First-principles data

crystal & case & method & remark & result \\
\hline
non-crystalline In-Zn oxide of metal composition In:Zn = 1:3 & O atom (bonded to 1 In and 3 Zn at 1.92 to 2.20 Å) (the higher in coupling of 2 such), defect-free, quenched sample 3 & HSE06 on r2SCAN geometries & such values missed their lab check; a learned potential made the glass & ¹⁷O quadrupole coupling C_Q (eQV_zz/h) 2.79 MHz \\
methylated amorphous SiO2 (a model of SiOCH), with 2.8 Si-CH3 and 1.4 OH per nm² & reaction RuCpEt(CO)2 → Ru(C5H5)Et(CO)* + CO (RuCpEt(CO)2 = dicarbonyl(cyclopentadienyl)(ethyl)ruthenium) at a full inhibitor layer of bis(dimethylamino)dimethylsilane (bound by SiMe2(NMe2)2 + H* → SiC4H12N* + C2H7N; 0.7 per nm²), 1.45 nm² cell & rev-vdW-DF2//r2SCAN+rVV10 & not checked against measurements; one patch of a glass that a learned potential made; the slab may have a lower form & reaction energy to the adsorbed products, relative to the separated reactants 2.17 eV; reaction energy from the separated reactants to the separated products 2.10 eV \\
β-Si₃N₄(0001) (6.0 NH₂/nm², 6.0 NH/nm²) after F substitution of 2.0 NH₂/nm² & reaction NH2(surface) + HF(g) → F(surface) + NH3(g), 1.50 nm² cell & r2SCAN+rVV10 & not checked against measurements & mean differential reaction energy over the range from zero to this coverage -1.08 eV; mean energy of reaction for raising the coverage from 0.7 per nm² to this value -1.11 eV \\
clean Pt(111) & reaction MoO2Cl2 → MoO2Cl* + Cl* at a full inhibitor layer of 3-hexyne (bound by hexyne → C6H9* + ½ H2; 3.0 per nm²), 1.67 nm² cell & r2SCAN+rVV10 & not checked against measurements & reaction energy to the adsorbed products, relative to the separated reactants 0.90 eV \\